DFT results

| Formula | Symmetry | Method | Result |
|---|---|---|---|
| YIrP (yttrium iridium phosphide) | No. 198 | DFT (r2SCAN) | average QTAIM atomic volume of Y 15.2 Å3; average QTAIM atomic volume of Ir 24.8 Å3; average QTAIM atomic volume of P 17.2 Å3 |
| Sr₂ScGeS₅ | No. 36 | DFT (r2SCAN) | average QTAIM atomic volume of Sr 18.9 Å3; average QTAIM atomic volume of Sc 10.7 Å3; average QTAIM atomic volume of Ge 14.4 Å3; average QTAIM atomic volume of S 29.6 Å3 |
| Mg₂Rh₂In intermetallic | No. 71 | DFT (r2SCAN) | average QTAIM atomic volume of Mg 6.2 Å3; average QTAIM atomic volume of Rh 27.7 Å3; average QTAIM atomic volume of In 21.0 Å3 |
| Ba2Cu3AmO6 | P4/mmm | r²SCAN+U | average QTAIM atomic volume of Ba 23.8 Å3; average QTAIM atomic volume of Cu 13.9 Å3; average QTAIM atomic volume of Am 16.0 Å3; average QTAIM atomic volume of O 12.4 Å3 |
| Cr(NH₃)₄ICl₂ | No. 12 | r²SCAN+U+rVV10 | average QTAIM atomic volume of Cr 8.6 Å3; average QTAIM atomic volume of N 14.3 Å3; average QTAIM atomic volume of H 3.8 Å3; average QTAIM atomic volume of I 53.6 Å3; average QTAIM atomic volume of Cl 32.2 Å3 |
| Rb₄BeH₆ (rubidium beryllium hydride) | No. 8 | DFT (r2SCAN) | average QTAIM atomic volume of Rb 30.5 Å3; average QTAIM atomic volume of Be 2.3 Å3; average QTAIM atomic volume of H 18.1 Å3 |
| BaAg₄In₆ intermetallic | No. 187 | DFT (r2SCAN) | average QTAIM atomic volume of Ba 28.9 Å3; average QTAIM atomic volume of Ag 22.4 Å3; average QTAIM atomic volume of In 24.1 Å3 |
| Ti₆Co₅Cu intermetallic | No. 71 | DFT (r2SCAN) | average QTAIM atomic volume of Ti 10.1 Å3; average QTAIM atomic volume of Co 17.1 Å3; average QTAIM atomic volume of Cu 16.3 Å3 |
| Sc₄GeAs₂S | No. 10 | DFT (r2SCAN) | average QTAIM atomic volume of Sc 11.1 Å3; average QTAIM atomic volume of Ge 29.8 Å3; average QTAIM atomic volume of As 29.6 Å3; average QTAIM atomic volume of S 26.6 Å3 |
| KTl₂TbBr₆ (potassium thallium terbium bromide) | No. 146 | r²SCAN+rVV10 | average QTAIM atomic volume of K 21.1 Å3; average QTAIM atomic volume of Tl 35.4 Å3; average QTAIM atomic volume of Tb 16.5 Å3; average QTAIM atomic volume of Br 41.8 Å3 |
| Sc₂W₄Ge₃C₃ | No. 15 | DFT (r2SCAN) | average QTAIM atomic volume of Sc 9.8 Å3; average QTAIM atomic volume of W 14.2 Å3; average QTAIM atomic volume of Ge 19.6 Å3; average QTAIM atomic volume of C 10.8 Å3 |
| GeVTe₆ | No. 12 | r²SCAN+rVV10 | average QTAIM atomic volume of Ge 18.6 Å3; average QTAIM atomic volume of V 11.3 Å3; average QTAIM atomic volume of Te 34.2 Å3 |
| Sc₃RhSi₃ (scandium rhodium silicide) | No. 12 | DFT (r2SCAN) | average QTAIM atomic volume of Sc 11.6 Å3; average QTAIM atomic volume of Rh 21.0 Å3; average QTAIM atomic volume of Si 21.9 Å3 |
| K₃Hg(NO₂)₄(NO₃) | No. 62 | DFT (r2SCAN) | average QTAIM atomic volume of K 19.8 Å3; average QTAIM atomic volume of Hg 20.2 Å3; average QTAIM atomic volume of N 9.9 Å3; average QTAIM atomic volume of O 15.3 Å3 |
| RhAu₅Zn₈ intermetallic | No. 82 | DFT (r2SCAN) | average QTAIM atomic volume of Rh 18.9 Å3; average QTAIM atomic volume of Au 21.8 Å3; average QTAIM atomic volume of Zn 12.2 Å3 |
| Ag5Co2F12 | C2/m | r²SCAN+U | average QTAIM atomic volume of Ag 18.2 Å3; average QTAIM atomic volume of Co 7.6 Å3; average QTAIM atomic volume of F 13.6 Å3 |
| Hf₂NbB₆ (hafnium niobium boride) | No. 191 | DFT (r2SCAN) | average QTAIM atomic volume of Hf 11.2 Å3; average QTAIM atomic volume of Nb 12.0 Å3; average QTAIM atomic volume of B 8.7 Å3 |
| Au | R-3m | DFT (r2SCAN) | average QTAIM atomic volume of Au 17.6 Å3 |
| Pd2InO4 | I41/a | DFT (r2SCAN) | average QTAIM atomic volume of Pd 13.1 Å3; average QTAIM atomic volume of In 11.4 Å3; average QTAIM atomic volume of O 10.4 Å3 |
| CaAgVO4 | Pnma | DFT (r2SCAN) | average QTAIM atomic volume of Ag 18.9 Å3; average QTAIM atomic volume of Ca 11.9 Å3; average QTAIM atomic volume of V 7.3 Å3; average QTAIM atomic volume of O 14.7 Å3 |
| PdPt₂In₄ intermetallic | No. 166 | DFT (r2SCAN) | average QTAIM atomic volume of Pd 21.1 Å3; average QTAIM atomic volume of Pt 24.7 Å3; average QTAIM atomic volume of In 19.4 Å3 |
| YCu₄ intermetallic | No. 139 | DFT (r2SCAN) | average QTAIM atomic volume of Y 14.4 Å3; average QTAIM atomic volume of Cu 15.4 Å3 |
| FrF₄ (francium fluoride) | No. 14 | DFT (r2SCAN) | average QTAIM atomic volume of Fr 40.9 Å3; average QTAIM atomic volume of F 15.3 Å3 |
| AgBiSn₂Te₄ (silver bismuth tin telluride) | No. 10 | r²SCAN+rVV10 | average QTAIM atomic volume of Ag 21.5 Å3; average QTAIM atomic volume of Bi 27.2 Å3; average QTAIM atomic volume of Sn 25.3 Å3; average QTAIM atomic volume of Te 35.7 Å3 |